Computed values

When a Ga atom (bonded to 4 O; 3.27 Å from the defect) at an O vacancy (charge 0; the missing O was bonded to 1 In and 2 Ga; nearest metals In at 1.6 Å, Ga at 1.6 Å, Ga at 2.5 Å, Ga at 3.3 Å and Ga at 3.6 Å) in low-density amorphous InGaZnO4 (4.75 g/cm³) is calculated with r2SCAN (remark: such values missed their lab check; a learned potential made the glass; includes a lasting rearrangement of the glass), the ⁷¹Ga quadrupolar coupling constant C_Q is 9.9 MHz and the EFG asymmetry parameter η is 0.46.